First-principles data

tetragonal LaPt₂Ge₂ (space group I4/mmm); GGA-PBEsol; density of electronic states g(E) within roughly 0.2 eV on either side of the Fermi level: 0.633 states/eV per atom
hexagonal HfNb₂ (space group P-62m); WC; density of electronic states g(E) within roughly 0.2 eV on either side of the Fermi level: 1.495 states/eV per atom
orthorhombic MgPtPdGa (space group Pmmm); r²SCAN; density of electronic states g(E) within roughly 0.2 eV on either side of the Fermi level: 0.367 states/eV per atom; Fermi-surface average of v_F: 7.280 10⁵ m/s; direction-averaged Drude plasma frequency: 7.232 eV; (ρλ)_avg over directions: 9.936 10⁻¹⁶ Ω m²
orthorhombic PdNi₃Si₄ (space group Amm2), biaxially strained by +2% in the (100) plane, cell otherwise fixed; optPBE-vdW; density of electronic states g(E) within roughly 0.2 eV on either side of the Fermi level: 0.325 states/eV per atom; strain energy per atom: 10.63 meV/atom; average in-plane stress (tensile positive): 6.332 GPa
hexagonal AlHfZn₄ (space group P6/mmm); r²SCAN; density of electronic states g(E) within roughly 0.2 eV on either side of the Fermi level: 0.235 states/eV per atom; direction-averaged Drude plasma frequency: 5.107 eV; Drude plasma frequency for light polarized in the basal plane: 4.326 eV; Drude ħω_p (c-axis component): 6.388 eV; (ρλ)_avg over directions: 15.64 10⁻¹⁶ Ω m²; in-plane ρλ product: 20.16 10⁻¹⁶ Ω m²
cubic Rh₂CuGe (space group Fm-3m); DFT-LDA; density of electronic states g(E) within roughly 0.2 eV on either side of the Fermi level: 0.376 states/eV per atom; Fermi-surface average of v_F: 5.327 10⁵ m/s
Ti2MoAlN2 (space group Imm2), at 16 GPa; MS0; density of electronic states g(E) within roughly 0.2 eV on either side of the Fermi level: 0.600 states/eV per atom
trigonal TiNbSe₄ (space group P-3m1); MS-PBEl; density of electronic states g(E) within roughly 0.2 eV on either side of the Fermi level: 0.465 states/eV per atom